DFT results

Ni3ScSi2 [Pmmn] by r²SCAN => density 5.90 g/cm³, energy above competing phases 19 meV/atom, cohesive energy 5.29 eV/atom, states at Fermi level 0.59 per eV per atom
RhZrP [Pnma] by r2SCAN+rVV10 => density 8.21 g/cm³, energy above competing phases -198 meV/atom, cohesive energy 6.53 eV/atom, states at Fermi level 0.08 per eV per atom
Sn4Y12SiS28 [P1] by r2SCAN+rVV10 => density 4.15 g/cm³, cohesive energy 5.25 eV/atom
GaFe8 [R-3] by r²SCAN => density 8.00 g/cm³, energy above competing phases -3 meV/atom, cohesive energy 4.52 eV/atom, states at Fermi level 0.50 per eV per atom
MnP-type RhGe by r²SCAN => density 9.65 g/cm³, energy above competing phases -58 meV/atom, cohesive energy 5.22 eV/atom, states at Fermi level 0.46 per eV per atom [observed: density 9.7 g/cm³ (orthorhombic)]
SnHg2Li5 [I4/mmm] by r2SCAN+rVV10 => density 6.56 g/cm³, energy above competing phases 4 meV/atom, cohesive energy 2.03 eV/atom, states at Fermi level 0.22 per eV per atom
La5GeSe4 [I4/m] by r²SCAN => density 6.19 g/cm³, energy above competing phases 1 meV/atom, cohesive energy 5.43 eV/atom, states at Fermi level 0.47 per eV per atom
CaB2C6 [Fmm2] by r²SCAN => density 2.16 g/cm³
Fe8Ba6S15 [I4/m] by r2SCAN+rVV10 => density 4.39 g/cm³, energy above competing phases 7 meV/atom, cohesive energy 4.81 eV/atom
Er3SbTe2 [Immm] by r²SCAN => density 8.54 g/cm³, energy above competing phases 7 meV/atom, states at Fermi level 0.45 per eV per atom
Ni6NbSc [P6_3/mmc] by MS2 => density 8.47 g/cm³, states at Fermi level 0.24 per eV per atom
Sc5GeTe4 [I4/m] by r²SCAN => density 5.42 g/cm³, energy above competing phases 26 meV/atom, cohesive energy 4.58 eV/atom, states at Fermi level 0.64 per eV per atom
hexagonal ReB2 by r²SCAN => density 12.68 g/cm³, energy above competing phases -92 meV/atom, cohesive energy 7.10 eV/atom, states at Fermi level 0.20 per eV per atom [observed: density 12.68 g/cm³ (hexagonal, theoretical density)]
orthorhombic V2C by r²SCAN => density 5.84 g/cm³, energy above competing phases 9 meV/atom, cohesive energy 6.20 eV/atom, states at Fermi level 0.46 per eV per atom [observed: V2C (hexagonal close-packed, P63/mmc): density 5.665 g/cm³]
WHfN2 [P-6m2] by r²SCAN => density 14.79 g/cm³, cohesive energy 6.99 eV/atom, states at Fermi level 0.115 per eV per atom
Nd5TlSe4 [I4/m] by r2SCAN+rVV10 => density 7.46 g/cm³, energy above competing phases 3 meV/atom, states at Fermi level 0.36 per eV per atom
CuAg24Sb7O32 [P1] by r²SCAN => density 7.62 g/cm³, energy above competing phases 26 meV/atom, cohesive energy 3.53 eV/atom
CaCo2O4 [I41/a] by r2SCAN+U => density 4.76 g/cm³, energy above competing phases 103 meV/atom
Ta2Mn2Mg2O9 [P-3c1] by r²SCAN => density 6.58 g/cm³, energy above competing phases 12 meV/atom, cohesive energy 6.22 eV/atom
La2TeI2 [R-3m] by r2SCAN+rVV10 => density 5.68 g/cm³, energy above competing phases -5 meV/atom, cohesive energy 4.51 eV/atom, states at Fermi level 0.50 per eV per atom
Al2Au2Th [I4/mmm] by r²SCAN => density 11.09 g/cm³, energy above competing phases 89 meV/atom, cohesive energy 4.68 eV/atom, states at Fermi level 0.39 per eV per atom
ordered Hf0.5Zr0.5B2 [Pmmm] by r²SCAN => density 8.59 g/cm³, energy above competing phases 0 meV/atom, cohesive energy 7.20 eV/atom, states at Fermi level 0.09 per eV per atom
MgSe2O5 [Pbcn] by r²SCAN => density 4.06 g/cm³, cohesive energy 4.04 eV/atom
Ho2CdGe2 [P4/mbm] by r²SCAN => density 8.95 g/cm³, energy above competing phases -32 meV/atom, states at Fermi level 0.28 per eV per atom